r2SCAN+rVV10 predicts that the reaction Si2Cl6(g) + H* → SiCl3* + SiHCl3(g) (exchange with a surface group; the two bonds swap partners) at a surface Ge atom on H-passivated Ge(111) (periodic surface cell, 1.25 nm²) has a length of the new Si-Ge bond in the product of 2.37 Å.

r2SCAN+rVV10 gives the reaction SiH4(g) → SiH3* + H* (dissociative adsorption; SiH3 goes to the Ge atom and H to the B atom) at the two atoms of one dimer (bare Ge and bare B) on clean Ge(001)-(2×1) (periodic surface cell, 2.56 nm²) a length of the new Si-Ge bond in the product of 2.38 Å and a length of the new H-B bond in the product of 1.20 Å.